Calculated properties

Compound	Space group	System	Functional	Remark	Highest optical phonon frequency at Γ [cm⁻¹]
Sr5CaMg2Ag4	I4/mmm	on the lattice of BaSr5Mg2Ag4	DFT-r2SCAN	without LO-TO splitting	158